[PET-OMat-S (machine-learned potential)] ReMoO6 (space group P4/mmm, tetragonal): compression modulus = 213 GPa